ωB97M-V//r2SCAN+rVV10 gives the reaction FC6H4NH2 → C6H5FN* + H* (by N-H scission, opening one of the surface's Si-O bonds) on methyl-functionalized amorphous SiO2 (model of SiOCH) with 2.8 Si-CH3/nm² and 1.4 OH/nm² (simulation cell cross-section 1.45 nm²) (remark: r2SCAN+rVV10 missed its lab check on barriers; one patch of a glass that a learned potential made; the slab may have a lower form) a transition-state energy relative to the adsorbed state of 1.50 eV and an apparent barrier (transition state vs. separated reactants) of 0.50 eV. rev-vdW-DF2//r2SCAN+rVV10 gives the reaction SiH3(g) + H* → SiH4(g) (abstraction by a radical) at a surface Si atom at a step's edge on H-passivated Si(001)-(2×1) with nonrebonded SB step edges (periodic surface cell, 4.73 nm²) (remark: r2SCAN+rVV10 missed its lab check on barriers; a barrierless path may exist; the surface has already gained unpaired spins) a forward reaction barrier from the adsorbed state of 0.28 eV and an overall energy barrier including desorption (largest rise from any state to a later one) of 0.28 eV.